DFT results

CsNa2NbO4 in #121 (on the lattice of Na2TlNbO4) was studied in DD-RSH-CAM, where its theoretical smallest direct gap equals 7.699 eV.